Calculated properties

vdW-DF-cx run on γ-Si3N4 in No. 227 (remark: doubtful: it includes the strain energy of another functional's geometry) finished: energy relative to the P31c phase = 21.05 meV/atom